- tetragonal CuAuO2 [I4122], Sn incorporated on the Au sublattice (Sn(Au)), 1 out of 8: TASK D(E) averaged from about 0.4 eV below to about 0.4 eV above EF 0.468 states/eV per atom
- monoclinic In2Al2N3P [Pm], C incorporated on the N sublattice (C(N)) (site 1 of 3), 1 out of 12: PBEsol D(E) averaged from about 0.4 eV below to about 0.4 eV above EF 0.128 states/eV per atom
- Nb2MoReS8 [Imm2]: r²SCAN+D3(BJ) D(E) averaged from about 0.4 eV below to about 0.4 eV above EF 0.479 states/eV per atom
- tetragonal PtAl4Si [P4/mmm]: M11-L D(E) averaged from about 0.4 eV below to about 0.4 eV above EF 0.287 states/eV per atom
- C15 PuIr2, Hf incorporated on the Pu sublattice (Hf(Pu)), 1 out of 8: r²SCAN D(E) averaged from about 0.4 eV below to about 0.4 eV above EF 1.342 states/eV per atom, degree of spin polarisation around EF 56.51 %, total magnetic moment per cell 33.85 μ_B, largest atomic spin magnetic moment 5.030 μ_B
- tetragonal SrCuGa2Al [I-4m2], Si incorporated on the Ga sublattice (Si(Ga)), 1 out of 10: r²SCAN D(E) averaged from about 0.4 eV below to about 0.4 eV above EF 0.321 states/eV per atom
- La4Sb3O4 [C2]: r²SCAN D(E) averaged from about 0.4 eV below to about 0.4 eV above EF 0.161 states/eV per atom
- CaMn4Al8 [I4/mmm], Ni substituting for Mn, 25% Ni: rMS-RPBEl D(E) averaged from about 0.4 eV below to about 0.4 eV above EF 0.503 states/eV per atom, degree of spin polarisation around EF -35.97 %, total magnetic moment per cell 8.318 μ_B, largest atomic spin magnetic moment 2.940 μ_B
- tetragonal Ru2Al3 [I4/mmm], W incorporated on the Ru sublattice (W(Ru)), 1 out of 10: LDA D(E) averaged from about 0.4 eV below to about 0.4 eV above EF 0.325 states/eV per atom
- trigonal Pt4SSe7 [P3m1]: HSE06+D3(BJ) D(E) averaged from about 0.4 eV below to about 0.4 eV above EF 0.103 states/eV per atom
- monoclinic Ca2Pd3Sb2 [C2/m], neutral missing Pd atom (v(Pd)) (6-fold site), 28-atom supercell: r²SCAN+SOC D(E) averaged from about 0.4 eV below to about 0.4 eV above EF 0.410 states/eV per atom
- monoclinic Ta5TiC5Si [Cm], O incorporated on the C sublattice (O(C)) (site 4 of 5), doped with 20% oxygen: HSE06 D(E) averaged from about 0.4 eV below to about 0.4 eV above EF 0.271 states/eV per atom
- CuAl2O4 [Fd-3m]: SOGGA D(E) averaged from about 0.4 eV below to about 0.4 eV above EF 0.484 states/eV per atom, degree of spin polarisation around EF -69.72 %, largest atomic spin magnetic moment 0.638 μ_B
- Ni9SiSb2 [P4/mmm], neutral Si vacancy, 48-atom cell: SG4 D(E) averaged from about 0.4 eV below to about 0.4 eV above EF 0.747 states/eV per atom
- HfNb2C3 [P-3m1], W substituting for Nb, 1 in 8: PBEsol D(E) averaged from about 0.4 eV below to about 0.4 eV above EF 0.321 states/eV per atom
- hexagonal Co4Cu [P-6m2]: PBEsol D(E) averaged from about 0.4 eV below to about 0.4 eV above EF 0.950 states/eV per atom, degree of spin polarisation around EF -48.54 %, largest atomic spin magnetic moment 1.595 μ_B